DFT results

Task: estimate the scalar-relativistic CCSD(T) result for a pair of neutral Ge and Os atoms in vacuum (energies in the center-of-mass system, collision at zero impact parameter, lowest state found) (remark: not checked against measurements; lacks spin-orbit coupling, which matters here).
Answer: classical turning point at 1 eV 1.757 Å, classical turning point at 3 eV 1.700 Å, classical turning point at 10 eV 1.571 Å and classical turning point at 100 eV 1.127 Å

Q: What does RPBE give for CSL Σ3 asymmetric tilt grain boundary (44-5)/(-2-27), common axis [1-10], in fcc rhodium (remark: not checked against measurements)?
A: The work of separation (W_sep) is 3.06 J/m2.